Calculations on neutral antisite Al on the Pd sublattice (Al_Pd) in hexagonal HfPdNiAl [P-6m2, #187] (calculated in a cell of 32 atoms) with GGA-PBEsol yield a mean density of states in a window of roughly ±0.4 eV centred on E_F of 0.506 states/eV per atom.

Calculations on the (0 1 0) surface plane of monoclinic BaAuSbSe3 [P2_1/m, #11] (6.1 Å thick) with GGA-PBEsol yield an E_vac − E_CBM of 3.65 eV.

With HSE, we obtain for a Si-on-Al substitution (Si_Al) in A15 Mo3Al (substitution level 1/8) (remark: doubtful: it includes the strain energy of another functional's geometry) a substitution energy of -0.41 eV.

Calculations on the (10-11) surface plane of rhombohedral TaNiSi [R-3m, #166] (6.6 Å thick) with HSE (remark: doubtful: it includes the strain energy of another functional's geometry) yield a γ_surf of 2.35 J m⁻².

With GGA-PBEsol, we obtain for the (10-10) surface plane of hexagonal MnCuGa [P-62m, #189] (20.1 Å thick) a net spin moment of 1.04 μ_B/atom.

With GGA-PBEsol, we obtain for a neutral missing Mn atom (V_Mn) in orthorhombic Cu2MnSiS4 [Pmn2_1, #31] (calculated in a cell of 32 atoms) a total spin magnetic moment of the cell of 13 μB and a maximum atom-resolved spin moment of 3.954 μB.

With DFT-LDA, we obtain for Ca4GeP [P4/mmm] a mean density of states in a window of roughly ±0.4 eV centred on E_F of 0.401 states/eV per atom.

Calculations on Ga3Al3SbP2As3 [Cm] with GGA-PBEsol (remark: doubtful) yield a direction-averaged optical dielectric constant of 11.40 and a static refractive index n(0) averaged over directions of 3.377.

With PET-OMat-S (machine-learned potential), we obtain for monoclinic Mg2Ac2Ge2IBr [P2/m, #10] (remark: doubtful: it includes the strain energy of another functional's geometry) an E_mix (ref. MgAcGeBr and MgAcGeI, both R-3m) of -0.544 meV/atom.

Calculations on the (1 1 0) surface plane of orthorhombic Ta2CN [Cmc2_1, #36] (12.4 Å thick) with rev-vdW-DF2 yield a work function of 3.33 eV.

With GGA-PBEsol, we obtain for a Ta-on-Ge substitution (Ta_Ge) in orthorhombic GeCu2O4 [Fddd, #70] (substitution level 1/4) (remark: not the ground state) a substitution energy of -3.71 eV.

Calculations on rhombohedral Hf2PdNiSi2 [R3m, #160] with GGA-PBEsol yield a hole eff. mass (directional harmonic avg.) of 0.699 mₑ, an isotropic shear modulus μ (Hill approximation) of 75.50 GPa, a VRH-averaged elastic modulus E of 195.9 GPa, an elastic constant C11 of 263.2 GPa, an elastic constant C12 of 114.9 GPa and an elastic constant C13 of 104.2 GPa.